Simulation summary

Task: estimate the PET-OMat-S (machine-learned potential) result for ZnTi6As2 [P-62m].
Answer: elastic tensor component C44 80.51 GPa, Poisson's ratio (Hill) 0.277, aggregate compressional wave velocity VP 6.215 km/s, S-wave velocity of the polycrystalline material 3.451 km/s and elastic Debye temperature θD 451.3 K

Q: What does PBEsol give for GaHg2CuS4 [I-42m]?
A: The elastic tensor component C44 is 31.84 GPa, the Γ-point frequency of the computational cell's topmost phonon branch is 315.4 cm⁻¹, the Poisson's ratio (Hill) is 0.353, the aggregate compressional wave velocity VP is 4.013 km/s, the S-wave velocity of the polycrystalline material is 1.914 km/s and the elastic Debye temperature θD is 230.3 K.

Task: estimate the SevenNet-l3i5 (machine-learned potential) result for Ga2CuAuSe4 [I-4].
Answer: elastic tensor component C44 20.62 GPa, Poisson's ratio (Hill) 0.367, aggregate compressional wave velocity VP 3.577 km/s, S-wave velocity of the polycrystalline material 1.639 km/s and elastic Debye temperature θD 190.3 K

Q: What does PET-OMAD-S+D3(BJ) (machine-learned potential) give for ordered AlP0.2As0.8 [I-4m2]?
A: The elastic tensor component C44 is 49.41 GPa, the Poisson's ratio (Hill) is 0.289, the empirically estimated Vickers hardness is 5.596 GPa, the aggregate compressional wave velocity VP is 5.930 km/s, the S-wave velocity of the polycrystalline material is 3.230 km/s and the elastic Debye temperature θD is 384.2 K.

Q: What does SevenNet-l3i5 (machine-learned potential) give for ordered MgS0.8Se0.2 [R3m]?
A: The elastic tensor component C44 is 15.64 GPa, the Poisson's ratio (Hill) is 0.346, the aggregate compressional wave velocity VP is 5.866 km/s, the S-wave velocity of the polycrystalline material is 2.845 km/s and the elastic Debye temperature θD is 330.7 K.

Q: What does SevenNet-0 (machine-learned potential) give for Ti2BaNaO6 [P4/mmm]?
A: The elastic tensor component C44 is 68.67 GPa, the Poisson's ratio (Hill) is 0.295, the aggregate compressional wave velocity VP is 7.373 km/s, the S-wave velocity of the polycrystalline material is 3.973 km/s and the elastic Debye temperature θD is 569.0 K.

Q: What does PBEsol give for TiMo2Al [F-43m]?
A: The elastic tensor component C44 is 92.01 GPa, the orientationally averaged unscreened plasma frequency is 3.714 eV, the direction-averaged ρλ is 11.97 10⁻¹⁶ Ω m² and the Poisson's ratio (Hill) is 0.389.

Q: What does PBEsol give for TlRhTiMg [F-43m]?
A: The elastic tensor component C44 is 48.84 GPa and the Poisson's ratio (Hill) is 0.424.

Task: estimate the MACE-MPA-0 (machine-learned potential) result for ZrTi2Sr3O9 [P-3m1].
Answer: elastic tensor component C44 101.7 GPa, Poisson's ratio (Hill) 0.253, aggregate compressional wave velocity VP 7.566 km/s, S-wave velocity of the polycrystalline material 4.353 km/s and elastic Debye temperature θD 611.0 K

Q: What does MACE-MPA-0+D3(BJ) (machine-learned potential) give for LaAgTe2 [P-421m]?
A: The elastic tensor component C44 is 13.68 GPa, the Γ-point frequency of the computational cell's topmost phonon branch is 155.6 cm⁻¹, the Poisson's ratio (Hill) is 0.298, the aggregate compressional wave velocity VP is 2.855 km/s, the S-wave velocity of the polycrystalline material is 1.533 km/s and the elastic Debye temperature θD is 161.3 K.

Task: estimate the PET-MAD-S 1.6 (machine-learned potential) result for Ba3STe2 [I4/mmm].
Answer: elastic tensor component C44 14.61 GPa, Poisson's ratio (Hill) 0.242, aggregate compressional wave velocity VP 3.575 km/s, S-wave velocity of the polycrystalline material 2.087 km/s and elastic Debye temperature θD 201.4 K

Q: What does PET-OMat-S+D3(BJ) (machine-learned potential) give for Zn3BeS4 [I-42m]?
A: The elastic tensor component C44 is 53.79 GPa, the Poisson's ratio (Hill) is 0.288, the aggregate compressional wave velocity VP is 5.889 km/s, the S-wave velocity of the polycrystalline material is 3.212 km/s and the elastic Debye temperature θD is 407.6 K.

Task: estimate the PET-MAD-S 1.6 (machine-learned potential) result for Zn3Hg3S4Se2 [P3m1].
Answer: elastic tensor component C44 16.84 GPa, Poisson's ratio (Hill) 0.348, aggregate compressional wave velocity VP 3.688 km/s, S-wave velocity of the polycrystalline material 1.781 km/s and elastic Debye temperature θD 207.1 K

Q: What does MACE-MPA-0 (machine-learned potential) give for Ga2VTi3N2 [P3m1]?
A: The elastic tensor component C44 is 91.12 GPa, the Poisson's ratio (Hill) is 0.250, the aggregate compressional wave velocity VP is 6.700 km/s, the S-wave velocity of the polycrystalline material is 3.866 km/s and the elastic Debye temperature θD is 547.4 K.

Task: estimate the PBEsol result for Tl2SrP2 [P63/mmc].
Answer: elastic tensor component C44 25.86 GPa, Poisson's ratio (Hill) 0.248, aggregate compressional wave velocity VP 3.550 km/s, S-wave velocity of the polycrystalline material 2.056 km/s and elastic Debye temperature θD 226.2 K

Q: What does MACE-MPA-0 (machine-learned potential) give for CsNaMg2As2 [P4mm]?
A: The elastic tensor component C44 is 8.57 GPa, the Poisson's ratio (Hill) is 0.246, the aggregate compressional wave velocity VP is 3.402 km/s, the S-wave velocity of the polycrystalline material is 1.975 km/s and the elastic Debye temperature θD is 208.9 K.

Task: estimate the Stillinger-Weber (force field) result for Zn2Cd4Se5Te [P3m1].
Answer: elastic tensor component C44 25.02 GPa, Poisson's ratio (Hill) 0.287, aggregate compressional wave velocity VP 4.082 km/s, S-wave velocity of the polycrystalline material 2.232 km/s and elastic Debye temperature θD 247.6 K

Q: What does PBEsol give for Cd2AsAt [I-42d]?
A: The elastic tensor component C44 is 13.19 GPa, the Γ-point frequency of the computational cell's topmost phonon branch is 243.8 cm⁻¹, the Poisson's ratio (Hill) is 0.368, the aggregate compressional wave velocity VP is 2.733 km/s, the S-wave velocity of the polycrystalline material is 1.249 km/s and the elastic Debye temperature θD is 129.4 K.

Task: estimate the PET-OMat-S (machine-learned potential) result for ZnRuHf2 [P4/mmm].
Answer: elastic tensor component C44 62.63 GPa, Poisson's ratio (Hill) 0.321, aggregate compressional wave velocity VP 4.203 km/s, S-wave velocity of the polycrystalline material 2.157 km/s and elastic Debye temperature θD 276.7 K

Q: What does PBEsol give for SnZnPAs [R3m]?
A: The elastic tensor component C44 is 24.78 GPa, the Poisson's ratio (Hill) is 0.278, the aggregate compressional wave velocity VP is 4.540 km/s, the S-wave velocity of the polycrystalline material is 2.518 km/s and the elastic Debye temperature θD is 291.3 K.

Task: estimate the PET-OMat-S (machine-learned potential) result for Ru4FeMnV2 [I4/mmm].
Answer: elastic tensor component C44 129.1 GPa, Poisson's ratio (Hill) 0.309, aggregate compressional wave velocity VP 6.050 km/s, S-wave velocity of the polycrystalline material 3.181 km/s and elastic Debye temperature θD 446.1 K

Q: What does SevenNet-0 (machine-learned potential) give for Y4Sr3O9 [R3]?
A: The elastic tensor component C44 is 32.13 GPa, the Poisson's ratio (Hill) is 0.318, the aggregate compressional wave velocity VP is 5.862 km/s, the S-wave velocity of the polycrystalline material is 3.027 km/s and the elastic Debye temperature θD is 395.7 K.

Q: What does PBEsol give for ZnCuAuHf [F-43m]?
A: The elastic tensor component C44 is 50.63 GPa, the orientationally averaged unscreened plasma frequency is 4.688 eV, the direction-averaged ρλ is 14.34 10⁻¹⁶ Ω m² and the Poisson's ratio (Hill) is 0.424.

Q: What does PET-MAD-S 1.6 (machine-learned potential) give for NbW4Ta2 [R-3m]?
A: The elastic tensor component C44 is 76.96 GPa, the Poisson's ratio (Hill) is 0.311, the aggregate compressional wave velocity VP is 4.187 km/s, the S-wave velocity of the polycrystalline material is 2.194 km/s and the elastic Debye temperature θD is 285.5 K.